- one Mo-for-Si substitution 5.3 Å deep in ZrSi2(021) with Si termination, axes c < a < b, Mo relaxes off the site: r²SCAN+rVV10 on rescaled rev-vdW-DF2 geometries (remark: the same calculation in rev-vdW-DF2 missed its lab check on pure metals) substitutional energy of Mo at the Si site (μ_Mo and μ_Si from the pure solids) 2.73 eV
- B in place of one Ti atom 4.0 Å below the Al-terminated Al3Ti(110) surface, B relaxes off the site: RPBE on rescaled rev-vdW-DF2 geometries (remark: the same calculation in rev-vdW-DF2 missed its lab check on pure metals) substitution energy E_sub with BH3 gas minus 3/2 H2 as the B reservoir and solid Ti as the Ti reservoir 2.33 eV
- stepped Mo(321) with one Mo atom at a depth of 2.3 Å replaced by Cl: BEEF-vdW on rescaled rev-vdW-DF2 geometries (remark: the same calculation in rev-vdW-DF2 missed its lab check on pure metals) substitutional formation energy E_f (μ_Cl from gaseous HCl minus 1/2 H2, μ_Mo from bulk solid Mo) 4.11 eV, impurity segregation energy, E(this site) − E(same site type 4.0 Å deep) 0.07 eV
- Cu in place of one Si atom 3.8 Å below the Co/Si-terminated CoSi2(110) surface: BEEF-vdW on rescaled rev-vdW-DF2 geometries (remark: the same calculation in rev-vdW-DF2 missed its lab check on pure metals) substitutional energy of Cu at the Si site (μ_Cu and μ_Si from the pure solids) 1.37 eV
- Si_Ni in NiSi(111) (Ni/Si termination, site depth 1.7 Å), cell edges b₀ < a₀ < c₀: rev-vdW-DF2 (remark: this method missed its lab check on pure metals; metastable, as the impurity lies lower away from the site) Si-for-Ni substitutional energy E_subst (reference states: pure solid Si, pure ferromagnetic solid Ni) 1.95 eV, impurity segregation energy, E(this site) − E(same site type 4.0 Å deep) -0.44 eV
- γ-TiAl(110) slab with one Ag-for-Al substitution in the top atomic layer of its Al-terminated surface, Miller indices refer to the four-atom cell: r²SCAN+rVV10 on rescaled rev-vdW-DF2 geometries (remark: the same calculation in rev-vdW-DF2 missed its lab check on pure metals; the slab may have a lower magnetic state) substitutional energy of Ag at the Al site (μ_Ag and μ_Al from the pure solids) 0.57 eV, impurity segregation energy, E(this site) − E(same site type 5.5 Å deep) -0.52 eV
- In in place of one Ru atom 2.1 Å below the Ru(0001) surface: rev-vdW-DF2 (remark: this method missed its lab check on pure metals) substitution energy E_sub with InH3 gas minus 3/2 H2 as the In reservoir and solid Ru as the Ru reservoir -0.92 eV, impurity segregation energy, E(this site) − E(same site type 4.2 Å deep) 0.10 eV
- I_Mo defect at a depth of 4.6 Å in Mo/Si-terminated tetragonal MoSi2(110): r²SCAN+rVV10 on rescaled rev-vdW-DF2 geometries (remark: the same calculation in rev-vdW-DF2 missed its lab check on pure metals) substitutional formation energy E_f (μ_I from gaseous HI minus 1/2 H2, μ_Mo from bulk solid Mo) 8.87 eV
- Si-terminated tetragonal WSi2(112) with C substituted for one first-layer Si atom, optimized geometry has C off its nominal site: RPBE on rescaled rev-vdW-DF2 geometries (remark: the same calculation in rev-vdW-DF2 missed its lab check on pure metals) substitutional defect formation energy (μ_C from gaseous CH4 minus 2 H2, μ_Si from bulk solid Si) 3.16 eV, impurity segregation energy, E(this site) − E(same site type 4.4 Å deep) -1.68 eV
- Ga in place of one Al atom 4.2 Å below the Al/Ru-terminated RuAl(110) surface: RPBE on rescaled rev-vdW-DF2 geometries (remark: the same calculation in rev-vdW-DF2 missed its lab check on pure metals) substitution energy E_sub with GaH3 gas minus 3/2 H2 as the Ga reservoir and solid Al as the Al reservoir -0.41 eV
- N_Ir defect 0.6 Å beneath the Si-terminated (011) surface of IrSi, shortest axis b, longest axis c, nitrogen relaxes out of the lattice site: r²SCAN+rVV10 on rescaled rev-vdW-DF2 geometries (remark: the same calculation in rev-vdW-DF2 missed its lab check on pure metals) substitution energy E_sub with NH3 gas minus 3/2 H2 as the N reservoir and solid Ir as the Ir reservoir 2.51 eV
- single silver atom substituted into the copper lattice 1.8 Å beneath the (100) face: BEEF-vdW on rescaled rev-vdW-DF2 geometries (remark: the same calculation in rev-vdW-DF2 missed its lab check on pure metals) substitutional energy of Ag at the Cu site (μ_Ag and μ_Cu from the pure solids) 0.48 eV, impurity segregation energy, E(this site) − E(same site type 5.4 Å deep) 0.04 eV
- single nitrogen atom substituted into the tantalum lattice 2.2 Å beneath the (110) face, optimized geometry has N off its nominal site: rev-vdW-DF2 (remark: this method missed its lab check on pure metals; metastable, as a structure with a displaced host atom lies over 1 eV lower) substitution energy E_sub with NH3 gas minus 3/2 H2 as the N reservoir and solid Ta as the Ta reservoir 0.78 eV, impurity segregation energy, E(this site) − E(same site type 4.6 Å deep) 0.11 eV
- Ge-substituted θ-CuAl2(001) (Al-terminated, one Al → Ge, site depth 2.3 Å): r²SCAN+rVV10 on rescaled rev-vdW-DF2 geometries (remark: the same calculation in rev-vdW-DF2 missed its lab check on pure metals) substitutional energy of Ge at the Al site (μ_Ge and μ_Al from the pure solids) 0.66 eV
- single zinc atom substituted into the niobium lattice 4.6 Å beneath the (110) face: r²SCAN+rVV10 on rescaled rev-vdW-DF2 geometries (remark: the same calculation in rev-vdW-DF2 missed its lab check on pure metals) substitutional energy of Zn at the Nb site (μ_Zn and μ_Nb from the pure solids) -0.05 eV
- Mo in place of one Rh atom 0.2 Å below the Al/Rh-terminated RhAl(110) surface: rev-vdW-DF2 (remark: this method missed its lab check on pure metals) substitutional energy of Mo at the Rh site (μ_Mo and μ_Rh from the pure solids) 2.80 eV, impurity segregation energy, E(this site) − E(same site type 4.3 Å deep) 0.13 eV
- single tantalum atom substituted into the rhodium lattice 1.8 Å beneath the (100) face: r²SCAN+rVV10 on rescaled rev-vdW-DF2 geometries (remark: the same calculation in rev-vdW-DF2 missed its lab check on pure metals) substitutional energy of Ta at the Rh site (μ_Ta and μ_Rh from the pure solids) -2.52 eV, impurity segregation energy, E(this site) − E(same site type 3.7 Å deep) -0.57 eV
- Cu in place of one Si atom 3.0 Å below the Co/Si-terminated CoSi(100) surface: RPBE on rescaled rev-vdW-DF2 geometries (remark: the same calculation in rev-vdW-DF2 missed its lab check on pure metals; the clean slab may be magnetic) substitutional energy of Cu at the Si site (μ_Cu and μ_Si from the pure solids) 1.64 eV
- Ni_Al in Al3Sc(111) (Al/Sc-terminated, site depth 4.9 Å): BEEF-vdW on rescaled rev-vdW-DF2 geometries (remark: the same calculation in rev-vdW-DF2 missed its lab check on pure metals) E_sub (Ni replacing Al, vs. solid Al and FM solid Ni) -0.03 eV
- Br in place of one Si atom in the top plane of the Ru/Si-terminated CsCl-type RuSi(110) surface, Br relaxes off the site: r²SCAN+rVV10 on rescaled rev-vdW-DF2 geometries (remark: the same calculation in rev-vdW-DF2 missed its lab check on pure metals) substitutional formation energy E_f (μ_Br from gaseous HBr minus 1/2 H2, μ_Si from bulk solid Si) 0.24 eV, impurity segregation energy, E(this site) − E(same site type 4.2 Å deep) -5.31 eV
- Ge in place of one Ta atom 3.7 Å below the N-terminated ε-TaN(10-11) surface: rev-vdW-DF2 (remark: this method missed its lab check on pure metals; metastable, as a structure with a displaced host atom lies lower) substitutional energy of Ge at the Ta site (μ_Ge and μ_Ta from the pure solids) 5.48 eV
- substitutional B at a top-layer Si site of the Si-terminated TaSi2(10-12) surface: BEEF-vdW on rescaled rev-vdW-DF2 geometries (remark: the same calculation in rev-vdW-DF2 missed its lab check on pure metals) substitution energy E_sub with BH3 gas minus 3/2 H2 as the B reservoir and solid Si as the Si reservoir 0.37 eV, impurity segregation energy, E(this site) − E(same site type 4.2 Å deep) -0.25 eV
- I in place of one Ti atom in the top plane of the Ti(0001) surface, I relaxes off the site: r²SCAN+rVV10 on rescaled rev-vdW-DF2 geometries (remark: the same calculation in rev-vdW-DF2 missed its lab check on pure metals; magnetic, but relaxed without spin; metastable, as a structure with a displaced host atom lies lower) substitutional formation energy E_f (μ_I from gaseous HI minus 1/2 H2, μ_Ti from bulk solid Ti) -2.45 eV
- H substituting for one Si atom at a depth of 0.6 Å in Si-terminated C54 TiSi2(111), axes a < b < c, H sits at the side of the vacancy, whose formation is included: r²SCAN+rVV10 on rescaled rev-vdW-DF2 geometries (remark: the same calculation in rev-vdW-DF2 missed its lab check on pure metals; the clean surface is partly reconstructed) substitution energy (H taken from gaseous ½ H2, Si returned to solid Si) 0.81 eV, impurity segregation energy, E(this site) − E(same site type 4.4 Å deep) -1.07 eV
- substitutional Al on the Ru site in amorphous Ru72B28, mean of the per-site values: PBEsol on r²SCAN geometries (remark: not checked against measurements; a learned potential made the glass) E_sub with μ_Al and μ_Ru set to the bulk elements -1.08 eV
- substitutional In on the Ta site in amorphous Ta4N5, mean of the per-site values: PBEsol on r²SCAN geometries (remark: not checked against measurements; a learned potential made the glass) E_sub with μ_In and μ_Ta set to the bulk elements 3.26 eV
- Mo substituting for one Co atom at a depth of 2.1 Å in Al/Co-terminated CoAl(110): RPBE on rescaled rev-vdW-DF2 geometries (remark: the same calculation in rev-vdW-DF2 missed its lab check on pure metals) Mo-for-Co substitutional energy E_subst (reference states: pure solid Mo, pure ferromagnetic solid Co) 1.65 eV, impurity segregation energy, E(this site) − E(same site type 4.1 Å deep) -0.56 eV
- Ga_Nb defect 3.3 Å beneath the Si-terminated (10-12) surface of NbSi2: rev-vdW-DF2 (remark: this method missed its lab check on pure metals) substitution energy E_sub with GaH3 gas minus 3/2 H2 as the Ga reservoir and solid Nb as the Nb reservoir 1.89 eV, impurity segregation energy, E(this site) − E(same site type 4.1 Å deep) -0.46 eV
- As substituting for one Ni atom at a depth of 4.2 Å in Al/Ni-terminated NiAl(110): BEEF-vdW on rescaled rev-vdW-DF2 geometries (remark: the same calculation in rev-vdW-DF2 missed its lab check on pure metals) substitution energy of As for Ni (As referenced to gas-phase AsH3 minus 3/2 H2, Ni to ferromagnetic bulk Ni) 2.02 eV
- one Ga-for-Al substitution 4.0 Å deep in Al3Ta(110) with Al termination: RPBE on rescaled rev-vdW-DF2 geometries (remark: the same calculation in rev-vdW-DF2 missed its lab check on pure metals) substitution energy E_sub with GaH3 gas minus 3/2 H2 as the Ga reservoir and solid Al as the Al reservoir -1.06 eV
- single titanium atom substituted into the palladium lattice 4.5 Å beneath the (111) face: r²SCAN+rVV10 on rescaled rev-vdW-DF2 geometries (remark: the same calculation in rev-vdW-DF2 missed its lab check on pure metals) substitutional energy of Ti at the Pd site (μ_Ti and μ_Pd from the pure solids) -3.51 eV